Q: What does PBEsol give for CuNi5Ag6Al4 (#42)?
A: The formation energy is -0.1 eV per atom.